{"formula": "fluorite-type PtSn2", "sg": "Fm-3m", "xc": "optB86b-vdW", "remark": "without LO-TO splitting", "highest optical phonon frequency at Γ [cm-1]": 139}